crystal  space group  system  functional  remark  result
GaMe3 adsorbed on Si(111), with one Cl on each top Si atom  -  undissociated, 0.87 molecules/nm²  RPBE-D3//r2SCAN+rVV10  not checked against measurements  adsorption energy E_ads (negative = exothermic) -0.37 eV
a-In–Ga–Zn–O with cation ratio In:Ga:Zn = 1:2:1  -  Ga atom (with a share of the trapped electrons; neighbours O at 1.84, 1.86 and 1.89 Å; nearest metal In at 2.67 Å; 4.7 Å from the defect) at interstitial H (charge -1; as a hydroxyl; nearest metals Ga at 2.4 Å, In at 2.5 Å, Ga at 3.0 Å, In at 3.3 Å and Ga at 3.3 Å)  r²SCAN  such values missed their lab check; a learned potential made the glass; metals trap two of the electrons, and in HSE06 such forms are almost never as stable as charge +1; includes a lasting rearrangement of the glass  ⁷¹Ga quadrupole coupling constant (C_Q) -8.0 MHz; asymmetry parameter of the nuclear quadrupole interaction 0.60
clean Mo(110)  -  N atom (bonded to 2 C and Zr) of intact adsorbed Zr(NMe2)4, 0.89 nm⁻² coverage  r2SCAN ΔSCF on r2SCAN+rVV10 geometries  not checked against measurements  initial-state part of the N 1s shift (relative to N bonded to 2 C and Zr in gaseous Zr(NMe2)4, after adding the adsorbate-free surface's work function) 1.63 eV
the reaction Ir(acac)* → Ir* + acac* on Al/Ir-terminated IrAl(110)  -  acac: acetylacetonate  rev-vdW-DF2  this method puts whole depositions too far uphill  reaction energy E_rxn, non-interacting separate adsorbates 0.07 eV
cubic gallium phosphide  -  interstitial magnesium diffusion, path: the lowest for long-range travel, charge +2  HSE06  not checked against measurements  barrier height for migration 1.05 eV; migration volume ΔVm = ∂Em/∂P 2.9 Å³; strain derivative of the migration barrier for biaxial strain in the (001) plane (tensile positive) -18 meV/%; lower limit over orientations of the slope of hopping barrier versus tensile strain, uniaxial loading along [110] -30 meV/%; highest change in migration barrier per unit tensile strain over all orientations, uniaxial stress along [110] 12 meV/%
amorphous InGaZnO4 of low density (5.24 g/cm³)  -  Zn atom (bonded to 4 O and 1 H; to 4 O without the defect; 1.73 Å from the defect) at interstitial H (charge -1; as H on metal; nearest metals Zn at 1.6 Å, Zn at 1.7 Å, Ga at 2.7 Å, Zn at 3.1 Å and In at 3.1 Å)  HSE06 on r2SCAN geometries  such values missed their lab check; a learned potential made the glass; usually not the lowest form at this charge  ⁶⁷Zn quadrupolar coupling constant C_Q 14.7 MHz
Al  Fm-3m  V on Al's site at the 1/2⟨110⟩ edge dislocation, Burgers vector 1/2⟨110⟩, line along ⟨112⟩, glide plane (111), one defect per 9.8 Å of line  r2SCAN on PBEsol geometries  this method missed its lab check; only the best place tried, as it's hardly bound or is repelled  binding energy to the dislocation (positive = attractive) -0.01 eV
clean Ir(111)  -  Al atom (bonded to 2 C, and to 3 Ir of the surface) of intact adsorbed AlEt3, 0.98 nm⁻² coverage  r2SCAN+rVV10  partly dissociated, with a bond stretched by over 18%  smallest bonded Al–C distance 1.97 angstrom; largest bond length d(Al–C) 2.36 angstrom; shortest Al–Ir bond length to the surface 2.43 angstrom; longest Al–Ir(surf) bond length 2.54 angstrom; height z (z = 0 at the top heavy atom of the adsorbate-free surface) 2.0 angstrom
sapphire (aluminum oxide)  -  nitrogen replacing oxygen, charge 0, spin 1/2, about C2 symmetry, nucleus: O with 4 Al at 1.86 to 1.97 Å, 2.87 Å from the atom with the most spin, mean of 2 alike  r2SCAN on HSE06 geometries  -  ¹⁷O CQ 2.27 MHz; ∫(ρ↑ − ρ↓) dV over the atom's Voronoi cell 0.013 electrons
beta-silicon nitride  -  gold replacing silicon, total magnetic moment 1 μB for q = 0 and 0 μB for q = -1  r²SCAN  the spin is unsure  mass-weighted displacement ΔQ between charge states 0 and -1 1.86 amu^½ Å; maximum atomic displacement between charge states 0 and -1 0.15 angstrom
zinc-blende Si0.5Ge0.5  -  carbon at an interstitial site, an ordered alloy, charge +1, spin 1/2, about C2v symmetry, nucleus: Si with 4 Ge at 2.38 to 2.40 Å, 6.94 Å from the atom with the most spin, mean of 4 alike  r2SCAN on HSE06 geometries  sensitive to the k-mesh; the isotropic part lacks core polarization  ²⁹Si isotropic hyperfine coupling constant -4.50 MHz; axial component b of the ²⁹Si hyperfine tensor (A∥ = a + 2b) -0.14 MHz
clean W(110)  -  reaction nPrCOOH → C4H7O2* + H* (by C-H scission; nPrCOOH = butanoic acid), A = 1.13 nm² per cell  r2SCAN+rVV10  -  net Bader charge of the reacting C atom at the TS -0.11 e; net Bader charge of the reacting H atom at the TS -0.19 e
diffusion of the interstitial H along the Σ3 (112)[1-10] symmetric tilt grain boundary in CsCl-type NiAl  -  -  PBEsol  not checked against measurements  defect segregation energy with respect to bulk NiAl (negative = bound) -0.33 eV
ZrO2 in the tetragonal P42/nmc structure with Mg replacing 6.25% of the cations, charge-balanced by vacancies on 3.12% of the O sites  -  in-plane lattice fixed to the polar phase's (001) plane at -2% biaxial strain, most stable orientation of this phase, one Zr30Mg2O62 special quasirandom structure  PBEsol  not checked against measurements  short lattice constant of the pseudocubic cell 4.955 angstrom; intermediate axis length of the pseudocubic unit cell 5.123 angstrom; longest pseudocubic lattice parameter 5.163 angstrom
surface reaction SiH(CH3)2_ads → Si(CH3)2_ads + H_ads on single-crystal Cu(111)  -  -  r2SCAN+rVV10//rev-vdW-DF2  not checked against measurements  reaction energy E_rxn, non-interacting separate adsorbates 0.10 eV
monoclinic HfO2  P21/c  interstitial Si  r2SCAN with HSE06 band edges  a lower state may be missing; an unsure finite-size correction; the host's gap may be too narrow  (+4/+2) transition level above the valence band 3.19 eV; (+4/+2) transition level below the conduction band 2.49 eV